Compound  Symmetry  Case  Functional  Remark  Energy difference ΔE with respect to the unstrained lattice [meV per atom]  Average in-plane stress (σxx + σyy)/2 (tensile > 0) [GPa]
Ba3ZrTi2O9  #35  (100) plane strained biaxially by -0.8%  rigid-ion Morse (force field)  doubtful  1.924  -2.885